Simulation summary

formula & space group & system & method & remark & result \\
\hline
TiAg$_6$Al$_6$ & Immm, no. 71 & - & r²SCAN & - & density of states within about 0.4 eV of the Fermi energy 0.336 states/eV per atom \\
Nb$_2$Ni & Cmmm, no. 65 & chemically ordered, Cmmm & optPBE-vdW & - & density of states within about 0.4 eV of the Fermi energy 1.158 states/eV per atom; highest Γ-point phonon frequency of the simulation cell 251.8 1/cm; relative energy vs. Fmmm ordering 88.85 meV/atom \\
Zr$_4$TaGe$_3$ & I4/mcm, no. 140 & - & PBEsol & - & density of states within about 0.4 eV of the Fermi energy 0.661 states/eV per atom \\
BaFeCoP$_2$ & I-4m2, no. 119 & - & HISS & - & density of states within about 0.4 eV of the Fermi energy 0.266 states/eV per atom \\
Ca2Co2Cu & Immm & spins parallel & AM05 & - & density of states within about 0.4 eV of the Fermi energy 1.056 states/eV per atom; spin polarization near the Fermi level -44.88 %; highest spin magnetic moment among all atomic sites 1.057 μ_B \\
LaTeO & Cmce & - & AM05 & - & density of states within about 0.4 eV of the Fermi energy 0.207 states/eV per atom \\
USn$_3$ & P4/mmm, no. 123 & - & r²SCAN & - & density of states within about 0.4 eV of the Fermi energy 0.690 states/eV per atom; highest spin magnetic moment among all atomic sites 2.493 μ_B \\
Zr$_2$WReS$_8$ & Pmm2, no. 25 & [100], [001] shear strain component = +1.5% & LDA & - & density of states within about 0.4 eV of the Fermi energy 0.429 states/eV per atom \\
Ti3ZrS3Se5 & Cm & at 8 GPa & rev-vdW-DF2 & doubtful: the average over energy may be far from the value at the Fermi level itself, and can even change the other way & density of states within about 0.4 eV of the Fermi energy 0.309 states/eV per atom \\
Ta$_5$VRhNi & P1, no. 1 & - & HSE06 & - & density of states within about 0.4 eV of the Fermi energy 0.593 states/eV per atom \\
Fe$_3$N$_2$ & I4/mmm, no. 139 & AFM stacking of FM (110) layers & MS-B86bl & - & density of states within about 0.4 eV of the Fermi energy 0.569 states/eV per atom; highest spin magnetic moment among all atomic sites 2.809 μ_B; ΔE relative to the FM-initialized calculation 2.82 meV per Fe atom \\
RbReO$_3$Cl & P2$_1$/m, no. 11 & - & TM & - & density of states within about 0.4 eV of the Fermi energy 0.245 states/eV per atom; spin polarization near the Fermi level -25.26 %; highest spin magnetic moment among all atomic sites 0.369 μ_B \\